First-principles data

With r2SCAN+rVV10, we obtain for 2L H-MoTe2 (parallel, AbA BcB → AbA CaC sliding) (8 GPa out-of-plane compression, bottom-to-top site notation, anions capitalized) (remark: not checked against measurements) a shear domain wall energy γDW from the Frenkel-Kontorova model of 1.761 eV/nm, a tensile domain-wall energy per unit length in the FK model of 2.836 eV/nm and a tensile DW width (FK model) of 2.74 nm.